When an O vacancy (charge +1; the missing O was bonded to 1 Ga and 3 Zn; nearest metals Ga at 1.9 Å, Zn at 2.1 Å, Zn at 2.8 Å, Zn at 3.1 Å and Ga at 3.3 Å) in amorphous InGaZnO₄ quenched at 3 K/ps is calculated with LAK on r2SCAN geometries (remark: not checked against measurements; a learned potential made the glass; it may ionize in a larger cell; this form is never the stable one in HSE06), the rms width of the whole ESR spectrum from In, Ga and H hyperfine coupling is 91.7 mT, the standard deviation σ of the entire In, Ga and H hyperfine pattern in ESR after removing the nucleus with the largest contribution is 7.3 mT and the unpaired-spin participation ratio relative to the cell size (about 170 atoms) is 0.032.